First-principles data

Calculations on Fe5 Ir1 Pt2 (space group I4/mmm) with r2SCAN yield a total magnetic moment per atom of 2.15 μB/atom.

Calculations on Ag7 Br12 Rb1 (space group Im$\bar{3}$) with r²SCAN+rVV10 yield a total magnetic moment per atom of 0.06 μB/atom.